Calculated properties

compound  symmetry  method  result
NiIn2TiO6  R3  r2SCAN+U  minimum titanium–oxygen bond distance d_min 1.91 Å; minimum nickel–oxygen bond distance d_min 2.04 Å; minimum indium–oxygen bond distance d_min 2.09 Å
Mg2Mn3AlS8  C2/m  DFT (r2SCAN)  minimum manganese–sulfur bond distance d_min 2.35 Å; minimum aluminum–sulfur bond distance d_min 2.39 Å; minimum magnesium–sulfur bond distance d_min 2.42 Å
TlScGeSe3  P2_1/m  r2SCAN+rVV10  minimum germanium–selenium bond distance d_min 2.46 Å; minimum scandium–selenium bond distance d_min 2.67 Å; minimum thallium–selenium bond distance d_min 3.18 Å
CoMnCr2O6  R3  r2SCAN+U  minimum manganese–oxygen bond distance d_min 1.91 Å; minimum chromium–oxygen bond distance d_min 1.96 Å; minimum cobalt–oxygen bond distance d_min 1.99 Å
CaPtAs  P-6m2  DFT (r2SCAN)  minimum platinum–arsenic bond distance d_min 2.43 Å; minimum calcium–arsenic bond distance d_min 3.18 Å; minimum calcium–platinum bond distance d_min 3.20 Å
Na2TlAgF6  R3  DFT (r2SCAN)  minimum thallium–fluorine bond distance d_min 2.16 Å; minimum sodium–fluorine bond distance d_min 2.24 Å; minimum silver–fluorine bond distance d_min 2.36 Å
PbP6N12H4  Fmm2  DFT (r2SCAN)  minimum nitrogen–hydrogen bond distance d_min 1.02 Å; minimum phosphorus–nitrogen bond distance d_min 1.59 Å; minimum lead–nitrogen bond distance d_min 2.67 Å
Sc2MgIr4Al  P4/mmm  DFT (r2SCAN)  minimum iridium–aluminum bond distance d_min 2.68 Å; minimum scandium–iridium bond distance d_min 2.68 Å; minimum magnesium–iridium bond distance d_min 2.73 Å